crystal	case	functional	remark	weakening of adsorption relative to the clean surface (positive if weaker) [eV]
N2* on Ru(0001) at an EtCp precoverage of 1.9 nm⁻²	1.59 nm² cell	RPBE//rev-vdW-DF2	the same calculation in rev-vdW-DF2 missed its lab check on clean surfaces; the clean surface's cell may differ in width	0.14
Mo(N(CH3)2)4 adsorbed on Mo(110) precovered with 11.4 Si per nm²	1.75 nm² cell	r2SCAN+rVV10//rev-vdW-DF2	the same calculation in rev-vdW-DF2 missed its lab check on clean surfaces; includes a transfer of charge that depends on the cell, and is probably overstated; an adsorbed state may be short-lived; it binds differently on the clean surface	2.68
Ir(acac)3 adsorbed on Ir(111) precovered with 3.7 NH per nm²	1.61 nm² cell, acac: acetylacetonate	rev-vdW-DF2	this method missed its lab check on clean surfaces; the search may have missed a lower arrangement of the layer; it binds differently on the clean surface	1.04